DFT results

CoNiSi$_{2}$ (P2$_{1}$) / r²SCAN / average volume per atom: 10.8 Å³ per atom
AuZn$_{2}$ (Fm$\bar{3}$m) / LDA / mean density of states in a window of roughly ±0.4 eV centred on E$_{F}$: 0.354 states/eV per atom
GaHg$_{3}$Sr$_{4}$ (Pmm2) / LDA (remark: doubtful: it includes the strain energy of another functional's geometry) / E$_{f}$: -0.52 eV/atom
AsHfTi (Cmm2), 2/2 SL / r²SCAN / crystallographic density D$_{x}$: 9.500 g cm⁻³ / ⟨d$_{NN}$⟩: 2.678 Å / lattice constant a: 5.388 Å / unit-cell parameter b: 14.58 Å / c: 5.364 Å / average distance from Ti to its 5 nearest neighbors: 2.715 Å
Fe$_{2}$MgNb (Fm$\bar{3}$m) / LDA / theoretical E$_{gap}$: 0.00 eV
HfIr$_{2}$Ti$_{2}$Zr (Imm2), 1/1 SL / GGA-PBEsol / E$_{f}$: -0.77 eV/atom
NiRh$_{4}$ (I4/mmm) / GGA-PBEsol / average volume per atom: 12.9 Å³ per atom
LN-type zinc metastannate / optB88-vdW / electron effective mass: 0.19 m_0